formula & symmetry & system & theory & remark & substitution energy [eV] \\
\hline
cubic SrTiO3 & Pm-3m & rhenium on the strontium site (ReSr), 1/8 substitution & PBEsol & doubtful: the cell's symmetry or starting geometry may have kept it from a lower structure & 11.42 \\
Ca2MgAsSb & Cmc21 & Na substituting for Ca (9-fold site), 1 in 12 & PBEsol & - & 1.84 \\
Rb2AgBiCl6 & I4/m & oxygen on the chlorine site (OCl) (4-fold site), 1/18 substitution & r2SCAN & - & 1.62 \\
Mg2TiO4 & Pbam & bismuth on the titanium site (BiTi), 1/4 substitution & r2SCAN & - & 8.18 \\